First-principles data

compound, symmetry, system, theory, remark, result
"N2H4 precursor or gas species adsorbed on hydroxylated anatase TiO2(001), terminal OH site density 4.7/nm²", -, molecularly adsorbed at 0.78 per nm², r2SCAN+rVV10, the real surface's reconstruction is left out, deformation energy of the substrate 0.65 eV; E_def(adsorbate) 0.03 eV; interaction energy between the deformed adsorbate and the deformed surface -1.85 eV; non-local dispersion part of the adsorption energy -0.27 eV; ΔZPE_ads 0.12 eV; highest harmonic ν̃ of the adsorbate 3532 1/cm
LiF(100) surface, -, "reaction LiI* → Li vacancy + LiI(g) at a top Li atom (originally bonded to 5 F), A = 1.18 nm² per surface cell", RPBE//r2SCAN+rVV10, not checked against measurements, desorption energy of the volatile etch product 2.20 eV
"GaN (wurtzite), La content 33.3% of cation sites", -, "(0001) epitaxial film, -2% biaxial strain, alloy modeled by one Ga32La16N48 SQS", r2SCAN+rVV10, -, effective coordination number around Ga 3.9; mean bond distance of Ga to its bonded neighbours 1.968 angstrom; effective coordination number around La 4.1; mean bond distance of La to its bonded neighbours 2.371 angstrom; effective coordination number around N 3.1; mean bond distance of N to its bonded neighbours 2.005 angstrom
Ta-for-Al substitution at the Σ5 (310)[001] symmetric tilt grain boundary in RuAl of CsCl type, -, areal solute density 1/0.84 nm⁻², PBEsol, not checked against measurements, "Δ(2γ_int) per solute atom in the Rice-Wang model, solute at its most stable site on either fracture surface (negative = embrittling) -0.12 eV"
"H-transfer step from adsorbed MoO2(C2H5)Cl to the Mo(110) surface, MoO2(C2H5)Cl* → MoO2(C2H4)Cl* + H*", -, -, rev-vdW-DF2, this method missed its lab check, activation energy from the adsorbed reactant 0.67 eV
fluorinated monoclinic HfO2(-111) surface at a F coverage of 18.3 nm⁻², -, "reaction Hf(dmae)* + 3 F* → Hf vacancy + HfF3(dmae)(g) (dmae = 2-dimethylaminoethoxide) at a top Hf atom (originally bonded to already come out onto the surface, 6.3 Å from its site, and has 6 F), with surface reconstruction, 1.31 nm² surface cell", ωB97M-V//r2SCAN+rVV10, "not checked against measurements; the surface has many rebuilt forms, and lower ones may exist; the surface is metastable, as it has a lower form", desorption energy of the volatile etch product 3.44 eV
ordered Ge0.25Si0.75, P-4m2, "Mn at an interstitial site, alloy with ordered site occupancies", r2SCAN with HSE06 band edges, a lower state may be missing; a charge may not be stable; this method missed its lab check, highest thermodynamically stable charge state 2 e
ZnInGaO4, R3m, "Hf on Zn's site, ordered model, charge +2, no free-carrier scattering, 1e20 defects/cm³, averaged over directions", HSE06 (partly with r2SCAN force constants) + T-matrix and Boltzmann transport, "the same calculation in r2SCAN missed its lab check on dopants that give free carriers; the defect's scattering is probably a little low; the real, disordered material conducts heat much less well", phonon thermal conductivity at 200 K 31.3 W m⁻¹ K⁻¹; phonon thermal conductivity at 400 K 14.7 W m⁻¹ K⁻¹; phonon thermal conductivity at 600 K 9.72 W m⁻¹ K⁻¹
the gas-phase ion-pair formation e⁻ + ZnCl(NSi2H6) → Zn(NSi2H6)⁺ + Cl⁻ + e⁻, -, -, r2SCAN-D4//ωB97X-D3(BJ), not checked against measurements, thermochemical threshold at 0 K 9.23 eV
In-Zn-O in the amorphous phase (In:Zn at. ratio 1:3), -, "O atom (of a hydroxyl; neighbours Zn at 1.95 Å (which has 4 O), In at 2.21 Å (6 O), In at 2.21 Å (5 O); H at 1.060 Å; 1.06 Å from the defect) at interstitial H (charge -1; as a hydroxyl; nearest metals Zn at 2.2 Å, In at 2.4 Å, Zn at 2.5 Å, In at 2.6 Å and Zn at 2.6 Å)", HSE06 on r2SCAN geometries, "such values missed their lab check; a learned potential made the glass; it may ionize in a larger cell; metals trap two of the electrons, and in HSE06 such forms are almost never as stable as charge +1; includes a lasting rearrangement of the glass; the sign means little, as η is near 1", C_Q(¹⁷O) 2.01 MHz; asymmetry ηQ of the quadrupole coupling tensor 0.92
gaseous W(CO)3(N2)⁺, -, "doublet, cation of: tricarbonyl(dinitrogen)tungsten", r2SCAN-D4//ωB97X-D3(BJ), -, ΔE_elec (quartet − doublet) 0.49 eV
the reaction cyclo[CH(SiCl2)CHCHCHCH]* → (Cp)* + SiCl2* on Ru/Si-terminated CsCl-type RuSi(110), -, -, harmonic transition-state theory on r2SCAN+rVV10//rev-vdW-DF2, the same calculation in rev-vdW-DF2 missed its lab check on barriers, "log10 of the forward rate constant in s⁻¹ at 200 °C 2.0; log10 of the forward rate constant in s⁻¹ at 300 °C 4.0; log10 of the forward rate constant in s⁻¹ at 400 °C 5.3; log10 of the reverse rate constant in s⁻¹ at 300 °C, per site at unit coverages 6.9"
β-phase ZrF4(-111), -, "reaction Zr* + 4 F* + HCOOH(g) → Zr vacancy + ZrF3(HCOO)(g) + HF(g) at a top Zr atom (originally bonded to 6 F), A = 1.80 nm² per surface cell", HSE06-D3(BJ)//r2SCAN+rVV10, r2SCAN+rVV10 missed its lab check on which materials etch, "overall reaction energy, normalized per atom removed 2.65 eV"
gas-phase reaction TeMe(NEt2) → TeMe + NEt2, -, -, a collision-limit estimate on ωB97M(2)//PBE0-D3(BJ), not checked against measurements; spin-orbit coupling is treated only roughly, upper-limit estimate of log10(k∞ / s⁻¹) at T = 200 °C -0.3; upper-limit estimate of log10(k∞ / s⁻¹) at T = 300 °C 3.0; upper-limit estimate of log10(k∞ / s⁻¹) at T = 400 °C 5.4
Si(111) with one H on each top Si atom, -, "etch step (*Si)3SiF + HF(g) → (*Si)2SiF2 + *SiH (HF breaking the Si-Si back bond), A = 1.15 nm² per surface cell", ωB97M-V//r2SCAN+rVV10 with a CCSD(T) cluster correction, not checked against measurements, "adsorption energy E_ads prior to reaction, with negative values for exothermic adsorption -0.26 eV; energy of reaction, separated reactants to product -0.55 eV"
gaseous MoMeF5, -, name: pentafluoro(methyl)molybdenum, r2SCAN-D4//ωB97X-D3(BJ), not checked against measurements, VIE 11.42 eV; adiabatic ionisation potential (AIP) for forming the rearranged cation 8.83 eV; VEA 2.50 eV; EA_adiab 3.16 eV; VDE of the anion 3.58 eV